{"formula": "m-hafnium dioxide", "case": "Ta_{Hf}-Mg_{Hf} complex", "xc": "r2SCAN meta-GGA", "lowest total energy found for defects 4.54 Å apart minus that of the nearest pair in the -1 charge state [eV]": 0.25}
{"formula": "alpha-gallium mononitride", "case": "O_{N}-In_{Ga} complex", "xc": "r2SCAN meta-GGA", "lowest total energy found for defects 3.23 Å apart minus that of the nearest pair in the +1 charge state [eV]": 0.18, "lowest total energy found for defects 3.73 Å apart minus that of the nearest pair in the +1 charge state [eV]": 0.16, "lowest total energy found for defects 3.74 Å apart minus that of the nearest pair in the +1 charge state [eV]": 0.15, "lowest total energy found for defects 4.54 Å apart minus that of the nearest pair in the +1 charge state [eV]": 0.13}